unsupported (110) nanosheet comprising 6 cationic layers of t-ZrO2 (P42/nmc), indexed on a 3.6 × 3.6 × 5.2 Å cell, at -1.5% biaxial strain, bare | HSE06 on r2SCAN+rVV10 geometries (remark: not checked against measurements; it may have no barrier to the lower form; only metastable; the k-mesh can miss a band edge) | mean ionization potential (IP) of the top and bottom surfaces: 8.36 eV | depth of the conduction band minimum below the vacuum level, averaged over both faces: 3.49 eV | calculated Eg (counting any surface states): 4.88 eV